DFT results

Within r²SCAN, a Pb-on-Al substitution in Ce₃AlN (No. 221) (1 out of 7) is found to have a density of states within about 0.4 eV of the Fermi level of 1.433 states/eV per atom, a spin polarisation near the Fermi level of 55.68 %, a net spin moment of the cell of 20.01 μB and a largest spin moment on one atom of 0.820 μB. Within r²SCAN, the neutral Ge vacancy in HfFe₄Ge₂ (No. 136) (calculated in a cell of 28 atoms) is found to have a density of states within about 0.4 eV of the Fermi level of 0.646 states/eV per atom, a spin polarisation near the Fermi level of -34.37 %, a net spin moment of the cell of 39.04 μB and a largest spin moment on one atom of 2.847 μB. Within r²SCAN, an As-on-Si substitution (9-fold site) in MgRh₆Si₄ (No. 187) (1 out of 12) is found to have a density of states within about 0.4 eV of the Fermi level of 0.354 states/eV per atom. Neutral antisite In on the Sc sublattice (12-fold site) in Sc₃InO₂ (No. 59) (calculated in a cell of 24 atoms) was studied in PBEsol, where its density of states within about 0.4 eV of the Fermi level equals 0.344 states/eV per atom. A vanadium-on-Ta substitution (site 2 of 3) in Ta₅Nb₂C₇ (No. 166) (20% V substitution) was studied in HSEsol, where its density of states within about 0.4 eV of the Fermi level equals 0.285 states/eV per atom. Within WC, the neutral Al vacancy (next to 1 Ag, 6 Al and 4 Ni) in Ni₂AgCuAl₆ (No. 156) (calculated in a cell of 40 atoms) is found to have a density of states within about 0.4 eV of the Fermi level of 0.223 states/eV per atom. Within HSE06, an Ag-on-Sn substitution in D019 Ti₃Sn (25% Ag substitution) (remark: doubtful: the average over energy may be far from the value at the Fermi level itself, and can even change the other way) is found to have a density of states within about 0.4 eV of the Fermi level of 0.644 states/eV per atom. Within PBEsol, neutral B in an interstitial position in Ti₂Ni₃Cu₃ (No. 155) (calculated in a cell of 32 atoms) is found to have a density of states within about 0.4 eV of the Fermi level of 0.457 states/eV per atom. A neutral Mo vacancy (next to 1 Mo and 7 Nb) in Nb4Mo5 (P-3m1) (36-atom cell) was studied in SCAN+rVV10, where its density of states within about 0.4 eV of the Fermi level equals 0.606 states/eV per atom. A W-on-Cr substitution in CrGa₄ (No. 166) (1 out of 5) was studied in r2SCAN+rVV10, where its density of states within about 0.4 eV of the Fermi level equals 0.192 states/eV per atom. Li substituting for Pd (4-fold site) in CePd2Al2 (Cmme) (1 in 12) was studied in r²SCAN, where its density of states within about 0.4 eV of the Fermi level equals 0.899 states/eV per atom, its spin polarisation near the Fermi level equals 22.70 %, its net spin moment of the cell equals 6.813 μB and its largest spin moment on one atom equals 0.916 μB. Within PBEsol, Pd substituting for Rh in Mg2RhSn (P63/mmc) (1 in 8) is found to have a density of states within about 0.4 eV of the Fermi level of 0.354 states/eV per atom. Within PBEsol, a Na-on-Sr substitution (8-fold site) in Sr₃PdP₄ (No. 71) (1 out of 12) is found to have a density of states within about 0.4 eV of the Fermi level of 0.308 states/eV per atom. Within vdW-DF, Ti substituting for Sc (next to 3 C) in Sc8C3O (R-3m) (1 in 16) is found to have a density of states within about 0.4 eV of the Fermi level of 0.699 states/eV per atom. Within HSE06, Hf substituting for La in orthorhombic LaFeO3 (Pnma) (1 in 8) is found to have a density of states within about 0.4 eV of the Fermi level of 0.054 states/eV per atom, a spin polarisation near the Fermi level of -100 %, a net spin moment of the cell of 39 μB and a largest spin moment on one atom of 4.161 μB. NbSn2S3Se3 (P3m1) was studied in rVV10, where its density of states within about 0.4 eV of the Fermi level equals 0.280 states/eV per atom. Hf₃Ti₂C₅ (No. 12) was studied in optB86b-vdW, where its density of states within about 0.4 eV of the Fermi level equals 0.157 states/eV per atom. A Lu-on-La substitution in La₂Zn₃Ga₄Sn (No. 21) (1 out of 6) was studied in HSEsol, where its density of states within about 0.4 eV of the Fermi level equals 0.231 states/eV per atom. Within LDA, Fe₅CoNi₄ (No. 123) is found to have a density of states within about 0.4 eV of the Fermi level of 1.197 states/eV per atom, a spin polarisation near the Fermi level of -4.55 % and a largest spin moment on one atom of 2.409 μB. Ni₄Hg₃Ge (No. 69) was studied in PBEsol, where its density of states within about 0.4 eV of the Fermi level equals 0.617 states/eV per atom. Within optB88-vdW, a Pt-on-Hf substitution in NaCl-type HfC (1 out of 16) is found to have a density of states within about 0.4 eV of the Fermi level of 0.145 states/eV per atom. Within rev-vdW-DF2, an O-on-C substitution (next to 4 Nb and 1 Ta) in TaNbC₂ (No. 164) (25% O substitution) is found to have a density of states within about 0.4 eV of the Fermi level of 0.512 states/eV per atom. Within LDA, a S-on-Se substitution in Sc₄Sb₃Se (No. 25) (1 out of 4) is found to have a density of states within about 0.4 eV of the Fermi level of 0.410 states/eV per atom. Sr₂RhPtN (No. 123) was studied in PBEsol, where its density of states within about 0.4 eV of the Fermi level equals 0.411 states/eV per atom, its shear modulus (Hill average) equals 38.99 GPa, its Young's modulus (Hill average) equals 101.2 GPa, its elastic constant C11 equals 126.3 GPa, its elastic constant C12 equals 31.37 GPa and its elastic constant C13 equals 40.53 GPa. Within r²SCAN, a Pb-on-Mn substitution in rock-salt MnN (1 out of 16) (remark: not the ground state) is found to have a density of states within about 0.4 eV of the Fermi level of 0.385 states/eV per atom, a spin polarisation near the Fermi level of 36.47 % and a largest spin moment on one atom of 3.606 μB. Within OFR2, an Au-on-Ni substitution (site 2 of 2) in Ni₂AgCuIn₈ (No. 89) (1 out of 4) is found to have a density of states within about 0.4 eV of the Fermi level of 0.432 states/eV per atom. Zr₅CSb₃ (No. 193) was studied in WC, where its density of states within about 0.4 eV of the Fermi level equals 0.546 states/eV per atom. Within HSE06, Ti5Ta2Pd (Fmm2) is found to have a density of states within about 0.4 eV of the Fermi level of 0.866 states/eV per atom. Mo₃P (No. 121) was studied in HSE06, where its density of states within about 0.4 eV of the Fermi level equals 0.545 states/eV per atom. The neutral Sr vacancy in BaSrAu₄ (No. 191) (calculated in a cell of 24 atoms) was studied in r2SCAN+D4, where its density of states within about 0.4 eV of the Fermi level equals 0.257 states/eV per atom. Within HSE06, neutral antisite Ru on the Co sublattice in SrRuCoAs₂ (No. 119) (calculated in a cell of 25 atoms) is found to have a density of states within about 0.4 eV of the Fermi level of 0.276 states/eV per atom. Within PBEsol, a Sr-on-Ca substitution in CaCo₂As₂ (No. 67) (1 out of 6) is found to have a density of states within about 0.4 eV of the Fermi level of 0.713 states/eV per atom, a spin polarisation near the Fermi level of 5.28 %, a net spin moment of the cell of 3.053 μB and a largest spin moment on one atom of 0.560 μB.